Simulation summary

MACE-MPA-0 (machine-learned potential) gives D022 MoAl₃ a min. optical phonon freq. at Γ (imag. as negative) of 181.7 cm^-1.

SevenNet-l3i5 (machine-learned potential) gives Ni₂Zn₂PAs in P4mm, no. 99 a min. optical phonon freq. at Γ (imag. as negative) of -118.0 cm^-1.

LDA gives Al₃P₂As in Imm2, no. 44 ((001) in-plane biaxial strain of +0.8%) a min. optical phonon freq. at Γ (imag. as negative) of 108.8 cm^-1 and an ε∞ (isotropic average) of 8.723.

PET-OMAD-S (machine-learned potential) gives hafnium titanium tantalum nitride (HfTiTaN₃) in P3m1, no. 156 a min. optical phonon freq. at Γ (imag. as negative) of 107.0 cm^-1.